Simulation summary

NiTa₂Se₃S₂ (Cmcm) by r2SCAN+rVV10 -> volume per atom 21.1 A^3/atom
Na2HgCl4 (Cmmm) by DFT-HSE06 -> calculated VBM–CBM gap 3.74 eV
FeTiO₃ (Cmcm) by r2SCAN+U -> formation energy -2.48 eV/atom; vs experimental value: FeTiO3 (ilmenite, R-3): formation enthalpy = -1231.2 kJ/mol (298.15 K)
ScUF₈ (P-4) by r2SCAN+U -> calculated VBM–CBM gap 1.54 eV
CsLi2Cl3 (P-4m2) by DFT-HSE06 -> calculated minimum direct energy gap 7.01 eV
LiBeBO3 (P-1) by DFT-HSE06 -> calculated VBM–CBM gap 8.16 eV
Zr2TiI6 (P-1) by r2SCAN+rVV10 -> maximum atomic magnetic moment μ_max 0.80 Bohr magnetons, magnetization 0.00 T, E(lowest non-FM order) − E(FM) -161 meV per magnetic atom
tetragonal Cu₃AsS₄, compare: mixture by LDA against the same mixture -> energy above the competing phase assemblage in the local-density approximation 25 meV/atom